DFT results

PBEsol run on lanthanum yttrium oxide (LaYO3) (P3m1), uniaxial strain ∥ [0001]: +2% finished: cell volume per atom = 14.7 Å³/atom
rev-vdW-DF2 run on W2Se3Te (P3m1), +2.4% uniaxial strain along [1-100], other dimensions held finished: average nearest-neighbour interatomic distance = 2.585 Å, shortest W–neighbor distance in the first coordination shell = 2.553 Å, first-shell W bond distance (max.) = 2.734 Å